DFT results

an O_3≡Si• defect near the SiO2/Si(001) interface (model 4) (in the amorphous SiO2, 3.8 Å away from interface 1) was studied in hybrid DFT (HSE06) (remark: one site in one model; this method missed its lab check), where its effective correlation energy U (charge 0) equals 0.83 eV.
Within HISS, an O vacancy near the interface of monoclinic-phase HfO2(001) on an amorphous SiO2 layer (1.5 Å from interface 1 on the m-HfO2 side, 3-fold Hf-coordinated site) (remark: one site in one model; the same calculation in HSE06 missed its lab check) is found to have an effective correlation energy U (charge +1) of 0.68 eV, an effective correlation energy U (charge 0) of 1.48 eV and an effective correlation energy U (charge -1) of 0.72 eV.
C on Si's site near the interface of nitrided SiO2 on 4H-SiC(11-20) (0.9 Å into the 4H-SiC from interface 2, at a site bonded to 1 C + 2 N + 1 O) was studied in DFT (r2SCAN) (remark: one site in one model; the same calculation in HSE06 missed its lab check), where its effective correlation energy U (charge 0) equals 3.25 eV and its effective correlation energy U (charge -1) equals 0.43 eV.
Within DFT (r2SCAN), an N vacancy near the interface of Si3N4 on the polar faces of Al0.25Ga0.75N (1.8 Å into the amorphous Si3N4 from interface 2, the N face, (000-1), of Al0.25Ga0.75N against Si3N4, at a site bonded to 3 Si) (remark: one site in one model; the same calculation in HSE06 missed its lab check) is found to have an effective correlation energy U (charge +2) of 0.73 eV.
N_O in amorphous In-Ga-Zn-O (In:Ga:Zn = 2:1:3) (on a fourfold-coordinated O site with Zn (1.94, 1.97 Å) and In (2.12, 2.27 Å) neighbors in the defect-free host) was studied in HISS (remark: a learned potential made the glass; not checked against measurements, and a related check on crystals missed; a single hole may be bound too weakly; one site in one model), where its effective correlation energy U equals 0.13 eV.
an interstitial O2 molecule in amorphous In-Ga-Zn oxide (In:Ga:Zn = 1:3:6) (site adjoining a void, optimized at q = 0 to O2 of spin multiplicity 3, one O with a 2.32 Å bond to Zn, the other with no M–O bond) was studied in DD-PBE0 (remark: a learned potential made the glass; not checked against measurements, and a related check on crystals missed; one site in one model; includes a lasting rearrangement of the glass), where its effective correlation energy U equals 0.50 eV.
N on O's site in amorphous In-Ga oxide (In:Ga = 1:1) (at an O site originally bonded to Ga at 1.85 Å, Ga at 1.88 Å, Ga at 2.04 Å) was studied in DD-PBE0 (remark: a learned potential made the glass; not checked against measurements, and a related check on crystals missed; a single hole may be bound too weakly; one site in one model), where its effective correlation energy U equals -0.55 eV.
Within DD-PBE0, an interstitial O2 molecule in amorphous In-Ga-Zn oxide (In:Ga:Zn = 2:1:2) (site adjoining a void, optimized at q = 0 to O2 of spin multiplicity 3, one O with a 2.45 Å bond to Zn, the other with no M–O bond) (remark: a learned potential made the glass; not checked against measurements, and a related check on crystals missed; one site in one model; includes a lasting rearrangement of the glass) is found to have an effective correlation energy U of 0.42 eV.
Within DFT (r2SCAN), a substitutional nitrogen impurity (N_O) in low-density (5.24 g cm⁻³) amorphous InGaZnO4 (first shell of the O site before the defect is introduced: Ga at 1.82 Å, In at 2.15 and 2.19 Å) (remark: a learned potential made the glass; not checked against measurements, and a related check on crystals missed; a single hole may be bound too weakly; one site in one model) is found to have an effective correlation energy U of 1.20 eV.
a substitutional nitrogen impurity (N_O) in an amorphous oxide of In and Ga in the atomic ratio 1:2 (first shell of the O site before the defect is introduced: Ga at 1.78 Å, In at 2.05 and 2.12 Å) was studied in HSE06 (relaxed in HSE06) (remark: a learned potential made the glass; not checked against measurements, and a related check on crystals missed; one site in one model; includes a lasting rearrangement of the glass), where its effective correlation energy U equals 1.61 eV.
an interstitial O2 molecule in amorphous In-Ga-Zn oxide (In:Ga:Zn = 1:2:1) (averaged over sites lining the voids) was studied in DFT (r2SCAN) (remark: a learned potential made the glass; not checked against measurements, and a related check on crystals missed), where its effective correlation energy U equals 0.26 eV.
a substitutional nitrogen impurity (N_O) in an amorphous oxide of Ga and Zn in the atomic ratio 1:1 (O site originally coordinated by two Ga at 1.83 and 1.84 Å and one Zn at 1.98 Å) was studied in HSE06 (relaxed in HSE06) (remark: a learned potential made the glass; not checked against measurements, and a related check on crystals missed; one site in one model), where its effective correlation energy U equals 1.16 eV.
Within DFT (r2SCAN), a Ga DB backed by three N atoms near the Al0.25Ga0.75N(0001)/Al2O3 interface (d = 0.8 Å into Al0.25Ga0.75N, interface 1: Ga-polar Al0.25Ga0.75N(0001)/Al2O3) (remark: one site in one model; the same calculation in HSE06 failed its lab check on Si and SiC) is found to have an effective correlation energy U (charge 0) of 0.51 eV.
Within HISS, the peroxide state of self-trapped holes (charge +2) in amorphous Ga-Zn oxide with cation ratio Ga:Zn = 5:1 (on atoms within a few Å of an O site at the top of the valence band, originally bonded to Ga at 1.86 Å, Zn at 1.96 Å, Zn at 1.97 Å, Ga at 2.14 Å) (remark: a learned potential made the glass; not checked against measurements, and a related check on crystals missed; a single hole may be bound too weakly; one site in one model) is found to have an effective correlation energy U of -0.42 eV.
Within HISS, an O vacancy near the interface of SiO2 on Si0.5Ge0.5(001) strained to Si (d = 2.1 Å from interface 2 into a-SiO2, local coordination 2 × Si) (remark: one site in one model; the defect moves or rebonds away from this site; the same calculation in HSE06 missed its lab check) is found to have an effective correlation energy U (charge +1) of -0.78 eV.
Within HSE06 (relaxed in HSE06), oxygen interstitial (O_i) in a-In-Ga-Zn-O with In:Ga:Zn = 1:3:2 (site of a peroxide dumbbell at defect charge 0, one O lying 1.87 Å from Ga and 2.06 and 2.44 Å from two Zn, its partner 1.94 and 1.99 Å from two Zn) (remark: a learned potential made the glass; not checked against measurements, and a related check on crystals missed; one site in one model) is found to have an effective correlation energy U of -1.16 eV.
Within hybrid DFT (HSE06), interstitial H in the Al2O3/Si(001) interface region (0.2 Å into the Si from interface 2, the lower (001) face of Si against Al2O3, bonded to 1 O at charge +1, bonded to 1 Si at charge -1) (remark: one site in one model; this method missed its lab check) is found to have an effective correlation energy U (charge 0) of -0.56 eV.
Within hybrid DFT (HSE06), missing O atom near the interface of amorphous HfO2 with amorphous InGaZn4O7 (at a depth of 0.9 Å in amorphous InGaZn4O7 from interface 2, with 1 Hf, 1 In and 2 Zn nearest neighbors) (remark: one site in one model; a nearby site is lower; a lower state of another sort isn't counted; not converged with the cell's size; a lower structure may be missing; this method missed its lab check) is found to have an effective correlation energy U (charge +1) of 0.20 eV.
an O vacancy near the interface of SiO2 on Si0.75Ge0.25(110) strained to Si (4.7 Å into the amorphous SiO2 from interface 2, at a site bonded to 2 Si) was studied in hybrid DFT (HSE06) (remark: one site in one model; this method missed its lab check), where its effective correlation energy U (charge +1) equals -3.16 eV.
a substitutional nitrogen impurity (N_O) in an amorphous oxide of Ga and Zn in the atomic ratio 1:5 (first shell of the O site before the defect is introduced: Ga at 1.80 Å, Zn at 1.89 and 1.98 Å) was studied in DFT (r2SCAN) (remark: a learned potential made the glass; not checked against measurements, and a related check on crystals missed; a single hole may be bound too weakly; one site in one model), where its effective correlation energy U equals 1.38 eV.
Within hybrid DFT (HSE06), an O vacancy near the interface of amorphous Al2O3 on amorphous InGaZnO4 (6.6 Å into the amorphous InGaZnO4 from interface 2, at a site bonded to 2 Ga + 1 In + 1 Zn) (remark: one site in one model; includes a wider rearrangement of the stack; not converged with the cell's size; a lower structure may be missing; this method missed its lab check) is found to have an effective correlation energy U (charge +1) of -0.51 eV.
an O vacancy near the interface of amorphous HfO2 on monolayer WS2 (3.2 Å into the amorphous HfO2 from interface 1, at a site bonded to 3 Hf) was studied in r2SCAN+rVV10 (remark: one site in one model; a lower structure may be missing; the same calculation in HSE06 missed its lab check), where its effective correlation energy U (charge +1) equals 1.01 eV.
an O vacancy near the interface of amorphous Al2O3 on amorphous SiO2 (5.4 Å into the amorphous Al2O3 from interface 2, at a site bonded to 2 Al) was studied in hybrid DFT (HSE06) (remark: one site in one model; a nearby site is lower; a lower state of another sort isn't counted; includes a wider rearrangement of the stack; not converged with the cell's size; a lower structure may be missing; this method missed its lab check), where its effective correlation energy U (charge +1) equals -1.47 eV.
Within hybrid DFT (HSE06), a Si dangling bond (backed by three Si) near the interface of Al2O3/SiO2 on Si(001) (0.7 Å into the Si from interface 4, the lower (001) face of Si against SiO2) (remark: one site in one model; this method failed its lab check) is found to have an effective correlation energy U (charge 0) of 0.89 eV.